clean AlN(10-10), surface Al atom (bonded to 3 N, and to As of the adsorbate; level with the adsorbate-free surface's top heavy atom; one of 2 alike) beside reacted AsH3 (split into AsH2 (on Al) and H (on N)), θ = 1.08 nm⁻² | r²SCAN+rVV10 (remark: other products may be lower) | d$_{min}$(Al–N) 1.80 Å | longest Al-N bond distance 1.91 Å | Al–As bond length to the adsorbate 2.59 Å